| crystal | case | functional | remark | result |
|---|---|---|---|---|
| α-cristobalite SiO2(101) surface with 4.9 single silanol groups per nm² | band of the Hf-Cl stretch of Cl bonded to Hf (the lower in wavenumber of 2 such; one mode per cell) at the reacting site after the step O-HfCl3* + N2H4 → O-HfCl2(NHNH2)* + HCl (earlier: HfCl4 binds at O-H and loses Cl as HCl), A_cell = 1.6 nm² | PBEsol | not checked against measurements; the product may have lower forms; less sure, as it couples to atoms that were held | IR intensity per cell with the field normal to the surface 5.0 km/mol |
| β-Si3N4(0001) with 6.0 NH2 and 6.0 NH per nm² | band of the symmetric N-C stretch of CH3 bonded to N (mixed with the rock of CH3 bonded to N; 2 modes per cell) at the reacting site after the step N-H* + SiMe2(NMe2)2 → N-SiMe(NMe2)2* + CH4, 1.5 nm² cell | PBEsol | not checked against measurements; the product may have lower forms | IR intensity per cell with the field normal to the surface 38 km/mol |
| (001) face of silicon (2×1 structure, rest of the surface covered with H) | band of the rock of CH3 bonded to Si (mixed with the wag of SiH2 bonded to C and Ge; the higher in wavenumber of 2 such; 2 modes per cell) at the reacting site after the step SiH3CH3(g) → SiH2CH3* + H* (at the two atoms of one dimer (bare Ge and bare Ge)), A_cell = 2.4 nm² | rev-vdW-DF2 | not checked against measurements; the product may have lower forms | IR intensity per cell with the field normal to the surface 91 km/mol |
| hydroxylated (-111)-oriented monoclinic HfO2 surface with 2.3 × 10¹⁴ terminal and 2.3 × 10¹⁴ bridging OH per cm² | band of the bend of OH bonded to two Hf (the lower in wavenumber of 2 such; one mode per cell) at the reacting site after the step OH* + aniline → NHPh* + H2O, A_cell = 1.3 nm² | r2SCAN+rVV10 | not checked against measurements; the product may have lower forms | IR intensity per cell with the field normal to the surface 11 km/mol |
| AlN(0001) with three NH2 and one NH3 per four surface Al atoms (one adsorbate on each) | band of the torsion of NH2 bonded to Al (mixed with the wag of NH2 bonded to Al; the lower in wavenumber of 2 such; one mode per cell), A_cell = 1.0 nm² | rev-vdW-DF2 | not checked against measurements; the slab has an unscreened polarization field | IR intensity per cell with the field normal to the surface 2.0 km/mol |
| Ge(100)-(2×1), with one H on each dimer atom | band of the skeletal bend at N bonded to two C and Hf (mixed with the skeletal bend at Hf bonded to Ge and three N; N-C stretch of CH3 bonded to N; the highest in wavenumber of 3 such; one mode per cell) at the reacting site after the step Ge-H* + Hf(NEtMe)4 → Ge-Hf(NEtMe)3* + HNEtMe, 1.3 nm² cell | PBEsol | not checked against measurements; the product may have lower forms | IR intensity per cell with the field normal to the surface 5.3 km/mol |
| pristine Ru(0001) | band of the symmetric C-H stretch of CH3 bonded to three Ru (one mode per cell) at the reacting site before the step Me* + H* → CH4 (earlier: CH4 dissociates at a bond to H), A_cell = 1.0 nm² | r2SCAN+rVV10 | not checked against measurements | IR intensity per cell with the field normal to the surface 0.0 km/mol |
| pristine Al(111) | band of the Mo-O stretch of O bonded to Mo (one mode per cell) at the reacting site after the step MoOCl4 → MoOCl3* + Cl*, A_cell = 1.1 nm² | r2SCAN+rVV10 | not checked against measurements; the product may have lower forms | IR intensity per cell with the field normal to the surface 42 km/mol |
| hydroxylated α-Al2O3(0001) surface with 15.3 bridging OH groups per nm² | band of the C-H stretch of CH bonded to two C and Hf (the higher in wavenumber of 2 such; 4 modes per cell) at the reacting site after the step O-H* + Hf(MeCp)2Me(OMe) → O-Hf(MeCp)2(OMe)* + CH4, A_cell = 1.4 nm² | r2SCAN+rVV10 | not checked against measurements; the product may have lower forms | IR intensity per cell with the field normal to the surface 5.0 km/mol |
| hydroxylated bixbyite In2O3(111) slab carrying 3.4 bridge-bonded OH per nm² | band of the antisymmetric C-H stretch of CH3 bonded to Si (6 modes per cell) at the reacting site after the step O-H* + SiMe3(NMe2) → O-SiMe3* + HNMe2, A_cell = 1.8 nm² | PBEsol | not checked against measurements; the product may have lower forms; rough, from few k-points | in-plane IR intensity per cell (x + y) 42 km/mol |
| hydroxylated MgO(111), with 13.1 bridging OH per nm² | band of the O-H stretch of OH bonded to three Mg (6 modes per cell) at the reacting site before the step O-H* + MoO2Cl2 → O-MoO2Cl* + HCl, A_cell = 0.9 nm² | rev-vdW-DF2 | not checked against measurements | IR intensity per cell with the field normal to the surface 9.2 km/mol |